Computed values

MACE-MPA-0+D3(BJ) (machine-learned potential) run on BiSbI₆ (R3, #146), 2D sheet, 2-layer-thick film finished: cleavage energy = 0.21 J m-2
MACE-MPA-0 (machine-learned potential) run on TiSiC2 (R3m) finished: bulk modulus B = 158 GPa
GGA-PBEsol run on Sn₂GeSi (11-20) surface (P3m1, #156), hydrogen-terminated film, 8.6 Å thick finished: valence band maximum below the vacuum level = 4.49 eV
GGA-PBEsol run on SrCdPI (Pmm2, #25), substitutional mercury on the cadmium site, 1 out of 8 finished: energy of substitution = 0.04 eV
GGA-PBEsol run on ThAgPO, slab model of the (100) surface, roughly 8 angstroms thick, using the ordered phase's crystallographic axes, outermost thorium atoms replaced by hafnium finished: valence band maximum below the vacuum level = 4.01 eV
GGA-PBE run on rutile vanadium dioxide (100) surface (P4₂/mnm, #136), 11.5 Å slab finished: avg. NN distance rNN = 1.854 angstrom, z_max − z_min of the slab's atomic positions = 11.12 angstrom, shortest nearest-neighbor distance = 1.747 angstrom
PET-OMat-S+D3(BJ) (machine-learned potential) run on Bi₂Sb₂S₃Te₃ (Cm, #8) finished: bulk modulus B = 38 GPa
GGA-PBE run on BiSbTe (11-20) surface (P3m1, #156), 4.4 Å slab finished: workfunction = 4.13 eV
GLLB-SC run on MgZnSe₂ (R3m, #160) finished: conduction-band effective mass = 0.16 m_e
PBE+D3(BJ) run on Ga₄AlSb₅ (Imm2, #44) (remark: doubtful: it includes the strain energy of another functional's geometry) finished: formation enthalpy = -0.10 eV/atom
EAM (force field) run on L10 AuAg (101) surface, 9.6 Å slab finished: surface formation energy = 0.95 J m-2
GGA-PBEsol run on rock salt hafnium carbide (110) surface, 6.5 Å slab finished: workfunction = 3.32 eV [experiment: HfC (Fm-3m): work function 3.4 eV]